LiSc3Rh8Ga4 (Pm-3m), neutral Ga vacancy, Ga-rich | r²SCAN | formation energy E_f: 4.20 eV
Co3Sn6RuTe6 (R-3) | r²SCAN | average volume per atom: 24.4 Å^3/atom